Simulation summary

Within LDA+SOC, CsInHgSe2 (space group #67) is found to have an E_form of -0.44 eV/atom. Within MACE-MPA-0 (machine-learned potential), BeZnPb2As4 (space group #121) is found to have an E_form of 0.00 eV/atom. Within HSE, InGa6N7 (space group R3) is found to have an E_form of -0.44 eV/atom. Within DFT-LDA, Sb3Se3O (space group #176) is found to have an E_form of -0.44 eV/atom. Within r²SCAN, ScInPbCl6 (space group #149) is found to have an E_form of -1.74 eV/atom. FeGa2 (space group #70) was studied in PET-OMat-S (machine-learned potential), where its E_form equals -0.07 eV/atom. Within N12, LaBiO3 (space group #12) is found to have an E_form of -2.29 eV/atom. Within MACE-MPA-0 (machine-learned potential), CsK2Cu3C6 (space group #12) is found to have an E_form of 0.22 eV/atom. Within GGA-PBEsol, ordered K2Cd0.5Zn0.5Sn (space group #12) is found to have an E_form of -0.19 eV/atom. Within GGA-PBEsol, AlTa3C4 (space group #12) is found to have an E_form of -0.44 eV/atom. Mg4Ir8Al3Si (space group #221) was studied in r²SCAN, where its E_form equals -0.75 eV/atom. LuAlTa2N4O2 (space group Fmm2) was studied in mBEEF (remark: doubtful: it includes the strain energy of another functional's geometry), where its E_form equals -1.51 eV/atom. ordered Ti3Sc0.5In0.5N (space group #123) was studied in PET-OMAD-S (machine-learned potential), where its E_form equals -0.90 eV/atom. Within HSE, YRh2InGe (space group #129) (remark: doubtful: it includes the strain energy of another functional's geometry) is found to have an E_form of -0.96 eV/atom. HfZr2S2Te3Se (space group #1) was studied in r²SCAN (remark: doubtful: it includes the strain energy of another functional's geometry), where its E_form equals -1.38 eV/atom. Sc2BiS (space group R-3m) was studied in HSE, where its E_form equals -1.36 eV/atom. Within r²SCAN+D3(BJ), Zr3S2Te2Se2 (space group P1) (P1 order with 53% unlike pairs) is found to have an E_form of -1.49 eV/atom. Sr3Ta2HfO9 (space group #164) was studied in revTPSS, where its E_form equals -3.04 eV/atom. Ti4CdSiC2 (space group #187) was studied in HSE (remark: doubtful: it includes the strain energy of another functional's geometry), where its E_form equals -0.79 eV/atom. ScNi4As2 (space group P42/mnm) was studied in r²SCAN, where its E_form equals -0.63 eV/atom. Within r²SCAN, ordered Hg0.2Cd0.8Se0.4Te0.6 (space group #160) is found to have an E_form of -0.54 eV/atom. Within r²SCAN, LiIrPb2O6 (space group #146) is found to have an E_form of -1.19 eV/atom. Mg4Pd3Cu (space group #65) was studied in r²SCAN, where its E_form equals -0.55 eV/atom. Within r²SCAN, Zr7Cr6 (space group R-3m) is found to have an E_form of 0.31 eV/atom. Within GGA-PBEsol, BaAuZn (space group #63) is found to have an E_form of -0.51 eV/atom. Within HSE, Mg6OsS6O2 (space group I4/mmm) is found to have an E_form of -1.38 eV/atom. Within SCAN+rVV10, Sc2CI2 (space group #166) (initialized in the R-3m phase) is found to have an E_form of -1.23 eV/atom. Cu5Zn4Sn (space group P4/mmm) was studied in BEEF-vdW (remark: doubtful: it includes the strain energy of another functional's geometry), where its E_form equals 0.01 eV/atom. Fe2ZnSn4 (space group #166) was studied in LAK (remark: not the ground state; doubtful: it includes the strain energy of another functional's geometry), where its E_form equals 0.34 eV/atom. Within GGA-PBEsol, La3In3Si (space group #44) is found to have an E_form of -0.53 eV/atom. SrLa2PbO6 (space group #148) was studied in HSE, where its E_form equals -2.61 eV/atom. Ni2Au2In3Sn (space group Pmm2) was studied in GGA-PBEsol, where its E_form equals -0.17 eV/atom.